Computed values

We ran r2SCAN+rVV10 with HSE06 band edges on tetragonal ZrO₂ (101) covered by KSmS₂ (0001) (remark: 4f levels left out) and found that its ΔE_v (KSmS₂ relative to ZrO₂) is 5.03 eV and its ΔE_c (KSmS₂ relative to ZrO₂) is 2.42 eV.

When NiSi₂ (111) on top of Er₂O₂Se (0001), fit 2 is calculated with r2SCAN+rVV10, the shortest interfacial contact distance is 1.75 angstrom and the interfacial dipole shift is 1.16 eV.

When Rh on CdTe(110) is calculated with r2SCAN, the γ_int is 0.919 J/m^2.

When Zr (0001) on top of TaSi₂ (0001) is calculated with r2SCAN+rVV10, the ideal work of separation (W_sep) is 4.44 J/m^2, the shortest interfacial contact distance is 2.53 angstrom and the junction contact potential is 0.156 eV.

We ran r2SCAN+rVV10 with HSE06 band edges on NiB (010) on a Ba₅Nb₄O₁₅ (0001) substrate (remark: this method failed a lab check: a barrier's change between two metals on one substrate) and found that its n-type Schottky barrier is 1.97 eV and its p-type Schottky barrier is 2.13 eV.

When the Ca₀.₅Ba₀.₅HfO₃–LaScO₃ heterointerface, coherently strained to (001)-oriented LaScO₃ is calculated with a dielectric-dependent hybrid with spin–orbit coupling, the ΔE_v (Ca0.5Ba0.5HfO3 relative to LaScO3) is -0.515 eV, the theoretical bandgap of Ca0.5Ba0.5HfO3 is 6.01 eV and the theoretical bandgap of LaScO₃ is 6.17 eV.

When Fm-3m Al(110) on R-3m BaNiF6(11-20) is calculated with r2SCAN+rVV10 (remark: this method failed a lab check: work of separation), the ideal work of separation (W_sep) is 3.15 J/m^2.

We ran r2SCAN+rVV10 on Lu (101̄0) on top of cubic ZnS (100) (remark: this method failed a lab check: work of separation) and found that its ideal work of separation (W_sep) is 2.82 J/m^2.

When Fm-3m Ir(100) on Fm-3m Ca(100) is calculated with r2SCAN+rVV10, the ideal work of separation (W_sep) is 3.63 J/m^2, the shortest interfacial contact distance is 2.96 angstrom and the junction contact potential is 2.86 eV.

We ran r2SCAN+rVV10 on Si₃Ge (110) [diamond structure (100)] on top of AlNbO₄ (001) and found that its ideal work of separation (W_sep) is 0.631 J/m^2, its shortest interfacial contact distance is 1.74 angstrom and its interfacial dipole shift is 1.13 eV.

We ran r2SCAN+rVV10 on HoRh (110) on top of Co₂B (101) and found that its ideal work of separation (W_sep) is 3.68 J/m^2, its shortest interfacial contact distance is 2.30 angstrom and its junction contact potential is -0.696 eV.

We ran r2SCAN on a (110) slab of FeNi₃S₄ (space group P4̄3m) and found that its E_vac − E_F is 5.53 eV.

We ran r2SCAN+rVV10 on chalcopyrite magnesium germanium arsenide and found that its theoretical band gap is 1.26 eV.

When monolayer ZrS₃ stacked on monolayer WS₂ is calculated with r2SCAN+rVV10, the interlayer binding energy per unit area is 17.5 meV/Å², the vertical distance between the layers is 3.37 angstrom and the dipole-induced potential step at the interface is 0.00133 eV.

When SrMg₂Bi₂ (0001) on top of Sb₂Te₃ (0001) is calculated with r2SCAN+rVV10, the ideal work of separation (W_sep) is 0.420 J/m^2, the shortest interfacial contact distance is 3.00 angstrom and the interfacial dipole shift is -0.168 eV.

When P6222 NbSi2(0001) on Fm-3m Rb2PtCl6(111) is calculated with r2SCAN+rVV10 (remark: this method failed a lab check: work of separation), the ideal work of separation (W_sep) is 0.942 J/m^2.